## Cs2PdAs2 (Cmcm, No. 63)
r2SCAN+rVV10 results
V/N: 33 Å³ per atom